Crystal, Symmetry, System, Theory, Remark, Result
amorphous Ta₂O₅ surface bearing 4.7 OH groups per nm², -, "reaction [C4H9O3P]H* + MoCl5 → [C4H9O3P]MoCl4* + HCl at a full inhibitor layer of butylphosphonic acid (bound by BuPO3H2 + OH* → PC4H10O3* + H2O; 4.7 per nm²), 1.27 nm² periodic slab model", r2SCAN+rVV10, not checked against measurements; an unconfirmed saddle; one patch of a glass that a learned potential made; the slab has a lower form, transition-state energy (relative to the separated reactants) 1.74 eV; activation barrier (from the adsorbed state) 2.36 eV
diamond cubic Si, Fd-3m, "Ni on Si's site, charge -2, spin 1, about C3v symmetry", DD-PBE0 on HSE06 geometries, -, net spin on all the Ni atoms 0.81 electrons; net spin on all the Si atoms 1.19 electrons
gas-phase dissociative ionization e⁻ + Si(nPr)F2 → SiF2 + nPr⁺ (rearranged) + 2 e⁻, -, -, r2SCAN-D4//ωB97X-D3(BJ), not checked against measurements, thermochemical threshold energy at 0 K 9.01 eV
added oxygen atom in amorphous Ta₂N, -, "averaged over structural models, ZPE neglected", PBEsol on rescaled r2SCAN geometries, "not checked against measurements; the glass itself settled at a site, which makes this unsure; a most stable site has a host atom moved to another place, and a lower one may have been missed; for H in metallic glasses such barriers are mostly above the measured ones; a learned potential made the glass", activation energy of diffusion 1.94 eV
orthorhombic Pca21 ZrO₂ in which Ce occupies 12.5% of the cation sites as a cluster of neighbouring dopants, -, "Zr₂₈Ce₄O₆₄ supercell, cell shape and volume relaxed to zero stress", LDA, not checked against measurements, Hill bulk modulus 225 GPa; Hill shear modulus 100 GPa
"InGaZnO₄ (amorphous, low density, 5.53 g/cm³)", -, "O atom (bonded to 2 In and 1 Ga; 2.15 Å from the defect) at interstitial H (charge -1; as a hydroxyl; nearest metals In at 2.5 Å, Ga at 2.5 Å, Ga at 2.6 Å, Zn at 2.6 Å and In at 3.1 Å)", r2SCAN, "such values missed their lab check; a learned potential made the glass; metals trap two of the electrons, and in HSE06 such forms are almost never as stable as charge +1; includes a lasting rearrangement of the glass", quadrupole coupling C_Q of ¹⁷O 5.44 MHz; field-gradient asymmetry η 0.64
the aqueous equilibrium [Sn(OH)6]²⁻ + Cl⁻ + H⁺ ⇌ [SnCl(OH)5]²⁻ + H2O, -, -, ωB97M-V/SMD//B3LYP-D4 with no outer waters and a literature proton hydration energy, "not checked against measurements, and ωB97M-V/SMD's mean absolute error on binding constants is 8.1 log units", log10 of the equilibrium constant at 25 °C 12.9; standard Gibbs energy of reaction at 25 °C -73.6 kJ/mol
Al₃Ta (tantalum trialuminide), "I4/mmm, #139", "Alᵢ, D0_22 structure", RPBE + dilute-defect thermodynamics, not checked against measurements; a host atom left its site as it relaxed; may not be converged with the cell's size, effective formation energy at low temperature (stoichiometric crystal) 3.91 eV
gas-phase dissociative electron attachment e⁻ + GeHMe2Cl → GeHMeCl + CH3⁻, -, -, r2SCAN-D4//ωB97X-D3(BJ), not checked against measurements, thermochemical threshold energy at 0 K 3.26 eV
clean Ir(111), -, "F atom (in F4W; bonded to W; one of 4 alike) of the adsorbed product of the step WF5* → WF4* + F* (earlier: WF6 dissociates at its bond to F), coverage = 0.98/nm2", r2SCAN ΔSCF on r2SCAN+rVV10 geometries, "its lab check passed, but had no case like this; the product may have lower forms", "core-level F 1s binding energy (from the Fermi level, calibrated to one measured line) 684.19 eV"
α-Al2O3, R-3c, "Hf on Al's site, neutral, 1 unpaired electron, 1e20 defects/cm³, averaged over directions", PBEsol (partly with r2SCAN force constants) + T-matrix and Boltzmann transport, the same calculation in r2SCAN missed its lab check; leaves out scattering by the defect's spin or reorientation; may not be converged in the phonon mesh; the force constants are rough; sensitive to a small gap between the defect's levels, lattice thermal conductivity at 300 K (with only the defect's mass change) 26.1 W/(m K); lattice thermal conductivity at 300 K (with only the defect's force-constant change) 32.5 W/(m K)
CH3NC(CH3)NCH adsorbed on Ru(10-15), -, -, r2SCAN+rVV10//rev-vdW-DF2, the same calculation in rev-vdW-DF2 missed its lab check, "formation energy (against CH4(g), NH3(g) and H2(g)) 3.45 eV"
Σ3 (22-1)/(001)[1-10] asymmetric tilt grain boundary in rock-salt ZrN, -, -, r2SCAN + Landauer transport, this method missed its lab check on pure metals' clean boundaries; a lower structure may exist; may not be converged, specific resistance 2.08 fΩ m²; mean electron reflection probability (incident from the (22-1) grain) 70.9 %; mean electron reflection probability (incident from the (001) grain) 68.2 %; Landauer conductance per area 0.3352 ×10¹⁵ S/m²
SiO₂ on (112̄0) 4H-SiC, -, O atom (bonded to 2 Si at 1.60 Å with an angle of 139°; 4.9 Å into the amorphous SiO2 from the interface) in a stack, PBEsol ΔSCF on HSE06 geometries, atoms' shifts narrowly missed their lab check; one small model of the interface, core-level O 1s binding-energy shift (relative to the mean line inside the amorphous SiO2) 0.19 eV; initial-state part of the O 1s shift (relative to the mean line inside the amorphous SiO2) 0.14 eV; final-state (screening) part of the O 1s shift (relative to the mean line inside the amorphous SiO2) 0.05 eV
monoclinic HfO2, P21/c, "C on O's site next to N on O's site, charge 0, spin 1/2, on the O site with 4 Hf at a mean 2.20 Å and the O site with 3 Hf at a mean 2.08 Å, about C1 symmetry, nucleus: Hf with 6 O at 2.07 to 2.19 Å and 1 N at 2.35 Å, 2.99 Å from the atom with the most spin", DD-PBE0 on HSE06 geometries, this charge is never the stable one, net spin on the atom (in its Voronoi cell) 0.028 electrons
[TaOF₃(OH)(H₂O)]− in water, -, "distorted octahedral coordination, spin singlet", B3LYP-D4/C-PCM with no outer waters, -, shortest bond length from Ta to F 1.967 Å; longest bond length from Ta to F 1.983 Å; bond length from Ta to oxo 1.771 Å; bond length from Ta to hydroxide 1.974 Å; bond length from Ta to water 2.440 Å